Simulation summary

[DFT (r2SCAN)] Bi3SbV4O16 (P2): cell parameter a = 5.016 angstrom, cell parameter along the b axis = 12.00 angstrom, lattice parameter c = 5.298 angstrom, density ρ = 6.292 g/cm³, mean nearest-neighbor separation = 1.818 angstrom, ∠(a, c) of the conventional cell = 90.19 degrees
[DFT (r2SCAN)] CaCoNi2Ga4 (R-3m), +0.75% biaxial strain in the (10-10) plane: cell parameter a = 3.993 angstrom, lattice parameter c = 27.19 angstrom, density ρ = 6.531 g/cm³, mean nearest-neighbor separation = 2.518 angstrom, minimum distance from Co to its nearest neighbors = 2.471 angstrom, longest Co bond length in the first coordination shell = 2.487 angstrom